First-principles data

crystal, symmetry, system, expt., functional, result
UFe2Si2, "I4/mmm, tetragonal", no spin, -, r2SCAN, density 9.52 g/cm³; cohesive energy 5.17 eV/atom; states at Fermi level 0.415 per eV per atom
Co3Ni2Zn, "C2/m, monoclinic", -, -, r2SCAN+rVV10, density 9.14 g/cm³; energy above competing phases 116 meV/atom; cohesive energy 4.40 eV/atom; states at Fermi level 0.84 per eV per atom
SrMnSi, P4/nmm, -, -, r2SCAN, density 4.03 g/cm³; energy above competing phases -53 meV/atom; cohesive energy 3.69 eV/atom; states at Fermi level 0.03 per eV per atom
As2O3 (arsenic trioxide), "P212121, orthorhombic", -, "As2O3 (arsenolite, Fd-3m): density 3.87 g/cm³ (298 K, X-ray density)", r2SCAN+D4, density 3.84 g/cm³; energy above competing phases 21 meV/atom
AgMnCl3, "P6322, hexagonal", -, -, r2SCAN+rVV10, density 4.23 g/cm³; energy above competing phases 36 meV/atom; cohesive energy 3.35 eV/atom
SrHg(CO3)2, P21/c, -, -, r2SCAN, density 4.79 g/cm³; energy above competing phases -4 meV/atom; cohesive energy 5.20 eV/atom
NpRh2Si2, "Fmmm, orthorhombic", -, -, PBE, density 9.53 g/cm³; energy above competing phases 171 meV/atom; cohesive energy 5.77 eV/atom; states at Fermi level 0.57 per eV per atom
Tl2C6S, R-3m, -, -, r2SCAN+rVV10, density 5.33 g/cm³; cohesive energy 6.11 eV/atom; states at Fermi level 0.024 per eV per atom
Pb5Bi2O8, "I4/mmm, tetragonal", -, -, r2SCAN+rVV10, density 9.26 g/cm³; energy above competing phases 83 meV/atom; cohesive energy 4.11 eV/atom
BaHgPb, "P3m1, trigonal", -, -, r2SCAN, density 8.34 g/cm³; cohesive energy 2.38 eV/atom; states at Fermi level 0.412 per eV per atom
IrPSe, "P21/c, monoclinic", no spin, "IrPSe (pyrite-type derivative): density 10.3 g/cm³ (298 K, ordered, X-ray density)", r2SCAN, density 10.11 g/cm³; cohesive energy 4.93 eV/atom; states at Fermi level 0.02 per eV per atom
Cu2MnGaTe4, "I-42m, tetragonal", -, -, HSE06, density 5.60 g/cm³
Li2LaMg, "Fm-3m, cubic", -, -, r2SCAN, density 2.90 g/cm³; energy above competing phases 83 meV/atom; cohesive energy 2.18 eV/atom; states at Fermi level 1.40 per eV per atom
Li2TcO3, "C2/m, monoclinic", -, -, r2SCAN, density 4.96 g/cm³; energy above competing phases -68 meV/atom; cohesive energy 4.99 eV/atom
TlVF4, "P4/mbm, tetragonal", -, -, r2SCAN+U, density 5.98 g/cm³; energy above competing phases 14 meV/atom
K7Si3C32F21, "P1, triclinic", -, -, r2SCAN+rVV10, density 2.26 g/cm³; energy above competing phases 103 meV/atom
Rb4Cu2Fe4O9, C2, -, -, r2SCAN, density 4.11 g/cm³; energy above competing phases 46 meV/atom; cohesive energy 4.43 eV/atom
AgYTe2, "P-421m, tetragonal", -, "density 6.45 g/cm³ (tetragonal, AgGdTe2 type, X-ray)", r2SCAN+rVV10, density 6.40 g/cm³; energy above competing phases 2 meV/atom; cohesive energy 4.21 eV/atom
Eu2HF3, P21/m, -, -, r2SCAN, density 6.81 g/cm³; energy above competing phases 15 meV/atom; cohesive energy 4.78 eV/atom
NaFe3O6, "R3, rhombohedral", -, -, r2SCAN, density 4.75 g/cm³; energy above competing phases 59 meV/atom; cohesive energy 4.75 eV/atom
MgNi2Ga, "Fm-3m, cubic", -, -, PBE, density 6.75 g/cm³; energy above competing phases 7 meV/atom; cohesive energy 3.73 eV/atom; states at Fermi level 0.59 per eV per atom
SrCo2As2, "I4/mmm, tetragonal", -, -, r2SCAN, density 6.47 g/cm³; energy above competing phases -9 meV/atom; cohesive energy 4.01 eV/atom; states at Fermi level 0.51 per eV per atom
ThOF2, P21/m, -, ThOF2 (phase not stated): density 9.1 g/cm³, r2SCAN, density 7.58 g/cm³; cohesive energy 6.94 eV/atom
CdTe (cadmium telluride), "P4/nbm, tetragonal", -, "CdTe (F-43m): density 5.86 g/cm³ (300 K); CdTe (zincblende, F-43m): cohesive energy 2.08 eV per atom", PBE, density 4.78 g/cm³; energy above competing phases 150 meV/atom; cohesive energy 1.89 eV/atom
Tl2Te3 (dithallium tritelluride), "C2/c, monoclinic", -, "Tl2Te3 (monoclinic, Cc): density 7.988 g/cm³ (X-ray density, X-ray diffraction)", r2SCAN+rVV10, density 7.88 g/cm³; energy above competing phases -3 meV/atom; cohesive energy 2.67 eV/atom
Mn3CP, Cmcm, -, -, r2SCAN, density 6.28 g/cm³; energy above competing phases 47 meV/atom; cohesive energy 4.44 eV/atom; states at Fermi level 0.42 per eV per atom
HfSn(BO3)2, R-3, -, -, r2SCAN, density 5.72 g/cm³; energy above competing phases 66 meV/atom; cohesive energy 6.55 eV/atom
RhH2 (rhodium dihydride), "Pnnm, orthorhombic", -, -, r2SCAN, density 7.92 g/cm³; energy above competing phases 54 meV/atom; states at Fermi level 0.38 per eV per atom
Ca3CdPb2, "Cmmm, orthorhombic", -, -, PBE, density 6.01 g/cm³; energy above competing phases 23 meV/atom; cohesive energy 2.55 eV/atom; states at Fermi level 0.43 per eV per atom
NbOF3 (niobium oxytrifluoride), "Imm2, orthorhombic", -, -, r2SCAN+D4, density 4.21 g/cm³; energy above competing phases 71 meV/atom
Tl4BaTe3, "I4/mcm, tetragonal", -, -, r2SCAN+rVV10, density 7.99 g/cm³; energy above competing phases 19 meV/atom; cohesive energy 3.16 eV/atom
K3MgNi2F9, P4/mmm, -, -, r2SCAN+U, density 3.71 g/cm³; energy above competing phases 1 meV/atom